| Compound | System | Theory | Remark | Lowest-formation-energy charge state with the Fermi level at the valence band edge of amorphous ZrO$_{2}$ [e] | Defect charge state with the Fermi level at the conduction band edge of amorphous ZrO$_{2}$ [e] |
|---|---|---|---|---|---|
| H-decorated O vacancy near the interface of amorphous ZrO$_{2}$ on amorphous SiO$_{2}$ | 0.3 Å into the a-ZrO$_{2}$ from interface 1 | HISS | one site in one model; shallow levels aren't counted; the passivant doesn't stay bonded at the defect; includes a wider rearrangement of the stack; its depth differs with its charge | 3 | -1 |
| V_O plus 2 N replacing 2 neighboring O, near the a-ZrO$_{2}$/a-Al$_{2}$O$_{3}$ heterointerface | 0.1 Å into the a-Al$_{2}$O$_{3}$ from interface 1 | HISS | one site in one model; shallow levels aren't counted; involves a charge at which two N have bonded as N2 or its anion; a nearby site is lower; a lower state of another sort isn't counted; the defect moves or rebonds away from this site; includes a wider rearrangement of the stack | 6 | -2 |